First-principles data

According to HSE06 on r²SCAN geometries, an H atom (neighbours Zn at 1.67 Å (which has 4 O), In at 1.90 Å (5 O); nearest O at 2.37 and 2.50 Å) at interstitial H (charge -1; as H on metal; nearest metals Zn at 1.7 Å, In at 1.9 Å, Zn at 2.3 Å, Zn at 2.9 Å and Ga at 3.1 Å) in amorphous In-Ga-Zn-O (In:Ga:Zn = 1:1:2) (remark: such values missed their lab check, which had only other elements; a learned potential made the glass; usually not the lowest form at this charge; includes a lasting rearrangement of the glass) has a NQCC C_Q for ²H of 0.082 MHz and an electric field gradient asymmetry parameter of 0.13.
At the r2SCAN level, an H atom (of a hydroxyl; nearest O at 0.965 and 2.89 Å; its O has Ga at 1.96 Å (which has 5 O), Zn at 2.15 Å (5 O), In at 2.63 Å (4 O)) at interstitial H (charge -1; as a hydroxyl; nearest metals Ga at 2.5 Å, Zn at 2.7 Å, In at 3.0 Å, In at 3.2 Å and Zn at 3.6 Å) in InGaZnO4 in the amorphous state (remark: such values missed their lab check, which had only other elements; a learned potential made the glass; metals trap two of the electrons, and in HSE06 such forms are almost never as stable as charge +1; includes a lasting rearrangement of the glass) shows a NQCC C_Q for ²H of 0.307 MHz and an electric field gradient asymmetry parameter of 0.03.
At the LAK on r²SCAN geometries level, an H atom (of a hydroxyl; nearest O at 0.969 and 2.32 Å; its O has Zn at 2.03 Å (which has 4 O), In at 2.21 Å (5 O), In at 2.38 Å (7 O)) at an O vacancy holding two H (charge +2; as one H on metal and a hydroxyl; the missing O was bonded to 3 In and 1 Zn; nearest metals Zn at 1.8 Å, In at 2.1 Å, In at 2.4 Å, In at 2.4 Å and Ga at 3.8 Å) in amorphous In-Ga-Zn oxide (In:Ga:Zn = 2:1:1) (remark: such values missed their lab check, which had only other elements; a learned potential made the glass) shows a NQCC C_Q for ²H of 0.291 MHz and an electric field gradient asymmetry parameter of 0.03.
According to HSE06 on r²SCAN geometries, an H atom (of a hydroxyl; nearest O at 1.004 and 1.61 Å; its O has Ga at 1.83 Å (which has 4 O), In at 2.16 Å (6 O)) at interstitial H (charge +1; as a hydroxyl; nearest metals Ga at 2.3 Å, Ga at 2.5 Å, Ga at 2.6 Å, In at 2.7 Å and In at 3.5 Å) in amorphous In-Ga-Zn-O (In:Ga:Zn = 2:2:1) (remark: such values missed their lab check, which had only other elements; a learned potential made the glass; includes a lasting rearrangement of the glass) has a NQCC C_Q for ²H of 0.180 MHz and an electric field gradient asymmetry parameter of 0.09.